{"formula": "LaO", "case": "thin film exposing the (110) face, about 10 Å thick, with Lu for the outermost La", "xc": "HISS", "remark": "doubtful: this k-mesh is coarse for a metal", "work function [eV]": 2.84}